At the WC level, ZrTaC₂ (#123) (remark: doubtful) shows a DOS near EF (about ±0.4 eV) of 0.285 states/eV per atom.

According to PBEsol, neutral Hf(Ti) in HfTiO₄ (#11) (simulation box of 24 atoms) has a theoretical maximum bandgap in the neighbourhood of the Fermi energy of 3.671 eV and a theoretical energy separation between the highest filled and lowest empty states of 3.671 eV. Measurements on HfTiO4 (orthorhombic, Pbcn) find an optical gap of 3.42 eV (film, annealed, indirect allowed transition, XPS Hf:Ti 0.38:0.62, optical absorption).